Calculated properties

| Compound | Case | Functional | Remark | Result |
|---|---|---|---|---|
| monoclinic (P21/c) ZrO2 with Al on 12.5% of the cation sites, Ti on 6.25% of the cation sites and compensating vacancies on 3.12% of the O sites | stress-free, one quasi-random Zr26Al4Ti2O62 cell | HSE06 hybrid DFT | not checked against measurements | computed bandgap (counting any defect levels) 4.81 eV |
| tetragonal (P42/nmc) HfO2 with Zr on 25% of the cation sites, with the dopants filling adjacent cation planes in turn, normal to the polar phase's b axis | stress-free, Hf24Zr8O64 cell | HSE06 on r2SCAN+rVV10 geometries | - | computed bandgap (counting any defect levels) 6.12 eV |
| Bi-substituted m-phase Hf0.5Zr0.5O2 (P21/c) with a Bi cation fraction of 18.8% and a compensating O-vacancy fraction of 4.69% | fully relaxed, single Hf13Zr13Bi6O61 SQS | DFT-LDA | not checked against measurements | computed bandgap (counting any defect levels) 2.36 eV |
| La-substituted rutile TiO2 with interstitial hydrogen (8-f.u. supercell, 1 La_Ti, 1 H_i) | lowest-energy config. found, stress σ = 0, s.g. P1 | HSE06 on r2SCAN+rVV10 geometries | not checked against measurements; the rutile cell is partly reconstructed | computed bandgap 4.22 eV |
| monoclinic (P21/c) HfO2 with Lu on 12.5% of the cation sites and compensating vacancies on 3.12% of the O sites | stress-free, one quasi-random Hf28Lu4O62 cell | HSE06 hybrid DFT | not checked against measurements | computed bandgap (counting any defect levels) 5.29 eV |
| α-PbO2-type TiO2 with 1 Mg for Ti and 2 Ta for Ti in 16 formula units | lowest arrangement found, stress-free, space group C2 | HSE06 on r2SCAN+rVV10 geometries | not checked against measurements; the α-PbO2-type cell's phonons weren't tested | computed bandgap 4.29 eV |
| polar orthorhombic (Pca21) Hf0.5Zr0.5O2 with Gd on 6.25% of the cation sites and compensating vacancies on 1.56% of the O sites | (111) film at -3% biaxial strain, one quasi-random Hf15Zr15Gd2O63 cell | DFT-LDA | not checked against measurements; 4f levels left out | computed bandgap (counting any defect levels) 3.30 eV |
| Y-substituted m-phase Hf0.5Zr0.5O2 (P21/c) with an Y cation fraction of 12.5% and a compensating O-vacancy fraction of 3.12% | fully relaxed, single Hf14Zr14Y4O62 SQS | GGA-PBEsol | not checked against measurements | computed bandgap (counting any defect levels) 3.60 eV |